{"formula": "Mn14CrCo", "sg": "P4/mmm", "xc": "r2SCAN meta-GGA", "unit cell dimension a [Å]": 4.923, "c-axis lattice parameter [Å]": 6.918, "mass density [g/cm^3]": 8.715, "mean NN distance [Å]": 2.444, "minimum first-shell coordination distance d_min of Cr [Å]": 2.462, "distance from Cr to its farthest first-shell neighbor [Å]": 2.472}